With transition-state theory on r2SCAN+rVV10 (no better than guessing on published processes), we obtain for the initial uptake of Si3H8 with no inhibitor on bare Si0.5Ge0.5(100), with buckled dimers (p(2×2)) versus amorphous SiO2 with 4.1 OH per nm² (10 Pa precursor partial pressure) (remark: this method missed its lab check on sticking probabilities; first steps on ideal surfaces, not a film's selectivity; one patch of a glass that a learned potential made; the limits are for a further step that takes 1 s or no time; the slab has a lower form; this approach missed its lab check on selectivity) a lower bound on log10 of the ratio of the uptake rate on bare SiGe to that on SiO2 at 600 °C of 6.4 and a log10 uptake rate ratio (bare SiGe over SiO2, 600 °C, upper bound) of 8.4.